Computed values

sodium borohydride (NaBH₄) in P4₂/nmc, #137, Ge substitutional on B by hybrid DFT (HSE06) → (1−/1+) level relative to the valence band maximum 5.10 eV, (1−/1+) level's depth below the conduction band minimum 2.52 eV
baddeleyite (zirconia), complex formed by a F substitutional on O and an Al substitutional on Zr by DFT (r2SCAN) → (0/1+) level relative to the valence band maximum -0.09 eV
tungsten trioxide (WO₃) in P4̄2₁m, #113, O vacancy defect, Wyck. 4e, frac. coords [0.24, 0.74, 0.51] by DD-RSH-CAM (remark: further charges may be stable; The perfect crystal gains by a distortion that a defect or a carrier set off in another calculation, so it is probably unstable at 0 K, and these numbers are for the undistorted form) → (1+/2+) level relative to the valence band maximum 3.35 eV, (1+/2+) level's depth below the conduction band minimum 0.04 eV, (0/1+) level relative to the valence band maximum 3.38 eV, (0/1+) level's depth below the conduction band minimum 0.01 eV
Ba₃Si₂B₆O₁₆ in P1̄, #2, B vacancy defect, Wyckoff position 2i (0.48, 0.09, 0.25) by r2SCAN with HSE06 band edges (remark: further charges may be stable) → (0/1+) level relative to the valence band maximum 1.65 eV, (0/1+) level's depth below the conduction band minimum 5.72 eV, (1−/0) level relative to the valence band maximum 2.03 eV, (1−/0) level's depth below the conduction band minimum 5.34 eV, (2−/1−) level relative to the valence band maximum 2.48 eV, (2−/1−) level's depth below the conduction band minimum 4.89 eV
Pb₂(BO₃)Br in P321, #150, O on the Br site by hybrid DFT (HSE06) → (0/1+) level relative to the valence band maximum 0.99 eV, (0/1+) level's depth below the conduction band minimum 3.29 eV, (1−/0) level relative to the valence band maximum 1.33 eV, (1−/0) level's depth below the conduction band minimum 2.96 eV
magnesium zinc sulfide (MgZnS₂) in P4̄m2, #115, S vacancy defect by DD-RSH-CAM (remark: further charges may be stable) → (0/2+) level relative to the valence band maximum 2.58 eV, (0/2+) level's depth below the conduction band minimum 2.13 eV, (1−/0) level relative to the valence band maximum 4.26 eV, (1−/0) level's depth below the conduction band minimum 0.46 eV, (2−/1−) level relative to the valence band maximum 4.71 eV, (2−/1−) level's depth below the conduction band minimum 0.00 eV
beta-gallium oxide, complex formed by a native Ga interstitial and a C substitutional on O by DFT (r2SCAN) → (1+/3+) level relative to the valence band maximum 1.05 eV
silver tantalum oxide (Ag₂Ta₄O₁₁) in R3̄c, #167, N substitutional on O, Wyckoff site 36f, x = 0.03, y = 0.28, z = 0.53 by r2SCAN with HSE06 band edges → (2+/3+) level relative to the valence band maximum 0.27 eV, (2+/3+) level's depth below the conduction band minimum 3.86 eV, (1+/2+) level relative to the valence band maximum 0.79 eV, (1+/2+) level's depth below the conduction band minimum 3.34 eV, (0/1+) level relative to the valence band maximum 1.33 eV, (0/1+) level's depth below the conduction band minimum 2.80 eV